La₂PtZn in Fm3̄m by r²SCAN -> E_form -0.7 eV/atom
NaCaPt₄ in F4̄3m by r²SCAN -> modulus of rigidity 70 GPa, Young's modulus 180 GPa
MgHgTe2 in I-42d, temperature: 900, bands: hse06, carriers: electrons, doping: 19 by strained cells' stresses (r2SCAN) -> longitudinal elastic constant c_l (input to AMSET) 57 GPa
ScTi in P6̄m2 by r²SCAN -> current spin polarisation (positive for majority spin) 0.00 %, smallest principal value of the plasma frequency tensor 2.50 eV, largest plasma energy ħω_p along any direction 2.60 eV, ρ × λ 17.7 10⁻¹⁶ Ω m², (ρλ)_min (best transport axis) 14.7 10⁻¹⁶ Ω m², product of bulk resistivity and mean free path along the least favourable axis 19.7 10⁻¹⁶ Ω m²
Nb₄ZnSi in P4/mcc by r²SCAN -> r2SCAN pairing gap variation over the Fermi surface, with spin-orbit correction if any 65 %, clean-limit London penetration depth (r2SCAN, with any spin-orbit correction) 70 nm, intrinsic coherence length ξ_0 (r²SCAN, SOC-corrected where applicable) 151 nm, λ × mean-squared phonon energy from r2SCAN (SOC correction included, if any) 204 meV², Allen-Dynes logarithmic average frequency ω_ln (r2SCAN, any SOC correction included) 16.8 meV, thermodynamic critical field H_c at 0 K 24 mT
wurtzite zinc(II) sulfide in P6₃mc by a fit to the RPA's screening (on r2SCAN's bands) -> inverse screening length μ 1.29 Å⁻¹
TlSe-type thallium indium telluride by MPB, on r2SCAN+rVV10 with the gap of HSE06 (remark: the shortest wavelength that was tried) -> min. wavelength for anomalous dispersion (negative β_2) in a waveguide 1471 nm
BeCdSn₂P₄ in I4̄ by phonons at Γ and the response to a field (r2SCAN) -> static permittivity entered in the AMSET transport calculation 12.7, effective polar optical phonon energy 39 meV